First-principles data

HF2⁻ attack on a MoO2(OH)-OMoO2OH cluster representing MoO3 with Mo–O bond rupture in aqueous medium (2 added explicit waters, c(etchant) = 1 mol/L, via initial addition of the new group to the metal) was studied in PBE0-D3(BJ)/SMD//B3LYP-D4 (remark: this method missed its lab check; the change with temperature is unreliable; the metal has fewer neighbors than in many solids, so may react far more easily than its film; the metal may hold too few waters; ωB97M-V's barriers on metals are below measured ones; forms with a further bridge, which can be much lower, were left out), where its log10 of the Eyring rate constant per bond (s⁻¹) at 80 °C and 1 M etchant equals 8.8.

the aqueous oxidation of the Ge-Ge bond of GeH2(GeH3)-GeH3 (a cluster model of germanium) by H2O2 (no further explicit waters, etchant at 1 mol/L, one-step oxidation) was studied in LC-ωPBE-D3(BJ)/SMD//B3LYP-D4 (remark: this method missed its lab check; the change with temperature is unreliable; a closed shell was kept, though an open one is lower; B3LYP-D4 and ωB97M-V disagree, so the saddle may be misplaced; ωB97M-V's barriers for Ge and SiGe are far above those from measured etch rates), where its log10 of the Eyring rate constant per bond (s⁻¹) at 80 °C and 1 M etchant equals -20.9.

Within PBE0-D3(BJ)/SMD//B3LYP-D4, Si–N bond cleavage by aqueous OH⁻ in the silicon nitride cluster model Si(OH)3-NHSiH3 (associative attack at 1 molar etchant, with 2 more water molecules included explicitly) (remark: this method missed its lab check; the change with temperature is unreliable; ωB97M-V's Si-N barriers are far below those from measured etch rates) is found to have a log10 of the Eyring rate constant per bond (s⁻¹) at 80 °C and 1 M etchant of 4.4.

Within PBE0-D3(BJ)/SMD//B3LYP-D4, aqueous-phase oxidation by HOCl of the Si-H bond in silicon modeled as a SiH(SiH3)2-H cluster (3 additional explicit water molecules, 1 M etchant, single-step oxidation) (remark: this method missed its lab check; the change with temperature is unreliable; only the oxidant's O transfer was searched, and its Cl transfer may be much faster) is found to have a log10 of the Eyring rate constant per bond (s⁻¹) at 80 °C and 1 M etchant of -4.9.

neutral Sn–O bond hydrolysis in Sn(OH)3–OSn(OH)3 (SnO2 cluster model) in water (6 extra explicit H2O, pure water, hydrolysis reaction) was studied in r²SCAN-D4/SMD//B3LYP-D4 (remark: this method missed its lab check; the change with temperature is unreliable; a structure keeps a stray imaginary mode; the metal has fewer neighbors than in many solids, so may react far more easily than its film; the metal may hold too few waters; ωB97M-V's barriers on metals are below measured ones; forms with a further bridge, which can be much lower, were left out), where its decadic logarithm of the Eyring–Polanyi rate per bond in s⁻¹ at 80 °C in neat water equals 4.3 and its decadic logarithm of the Eyring–Polanyi rate per bond in s⁻¹ at 160 °C in neat water equals 5.7.

Within LC-ωPBE-D3(BJ)/SMD//B3LYP-D4, the aqueous cleavage of the Si-H bond of SiH(NH2)2-H (a cluster model of hydrogen-rich nitride or polysilazane) by water (3 additional explicit water molecules, pure water, associative mechanism) (remark: this method missed its lab check; the change with temperature is unreliable; another path, with a much lower barrier, may be taken instead) is found to have a decadic logarithm of the Eyring–Polanyi rate per bond in s⁻¹ at 80 °C in neat water of 1.8 and a decadic logarithm of the Eyring–Polanyi rate per bond in s⁻¹ at 160 °C in neat water of 2.4.

Zr–N bond cleavage in ZrF3-NH2 (a cluster model of the oxidized zirconium nitride surface) by F⁻ in aqueous solution (3 added explicit waters, c(etchant) = 1 mol/L, via initial addition of the new group to the metal) was studied in ωB97M-V/C-PCM//B3LYP-D4 (remark: this method missed its lab check; the change with temperature is unreliable; the metal has fewer neighbors than in many solids, so may react far more easily than its film; the metal may hold too few waters; ωB97M-V's barriers on metals are below measured ones), where its log10 of the Eyring rate constant per bond (s⁻¹) at 80 °C and 1 M etchant equals 5.7.

Within r²SCAN-D4/SMD//B3LYP-D4, the aqueous cleavage of the Si-O bond of SiF3-OSiH3 (a cluster model of SiO2) by acid hydrolysis with H3O⁺ (2 further explicit waters, etchant at 1 mol/L, associative path) (remark: this method missed its lab check; the change with temperature is unreliable; probably too high, as the hydronium must stay beside the bond) is found to have a log10 of the Eyring rate constant per bond (s⁻¹) at 80 °C and 1 M etchant of 2.1 and a log10 of the Eyring rate constant per bond (s⁻¹) at 160 °C and 1 M etchant of 2.4.